| formula | system | theory | remark | result |
|---|---|---|---|---|
| Ru(0001)-(2×2) with 0.25 ML of O in hcp sites | surface Ru atom (bonded to H and 9 Ru; 1.2 Å below the adsorbate-free surface's top heavy atom; one of 2 alike) beside intact adsorbed HfCp(NMe2)3, coverage = 0.99/nm2 | RPBE ΔSCF on r2SCAN+rVV10 geometries | its lab check passed, but had no case like this | binding energy of the Ru 3d5/2 photoemission line (zero at the Fermi level, calibrated using one measured line) 279.59 eV; Ru 3d5/2 relative binding energy (substrate line set to zero) -0.41 eV |
| clean (110) surface of RuAl | surface Ru atom (bonded to 6 Al and 4 Ru, and to 2 C and Ni of the adsorbate; 0.2 Å above the adsorbate-free surface's top heavy atom; one of 2 alike) beside intact adsorbed NiCp2, coverage = 1.00/nm2 | PBEsol ΔSCF on r2SCAN+rVV10 geometries | its lab check passed, but had no case like this; partly dissociated, with a bond stretched by over 18%; its calibration, in a metal, may not carry over | binding energy of the Ru 3d5/2 photoemission line (zero at the Fermi level, calibrated using one measured line) 279.05 eV |